1. BiSb₃STeSe₄ [Cm, monoclinic]: PBE+D3 (remark: doubtful: it includes the strain energy of another functional's geometry) excess enthalpy over a mechanical mixture of Cm BiSb$_3$STe$_5$ and Cm BiSb$_3$SSe$_5$ -9.359 meV/atom